Calculated properties

r²SCAN+U+rVV10 predicts that Br₂Mn₂O₃Te in P2₁/m has a formation energy of -1.44 eV atom⁻¹.